## Ag2HgGeTeS3 in P1
DFT-HSE06 results
remark: doubtful: it includes the strain energy of another functional's geometry
formation energy referenced to the I-4 phases of Ag2HgGeTe4 and Ag2HgGeS4: 20.95 meV per atom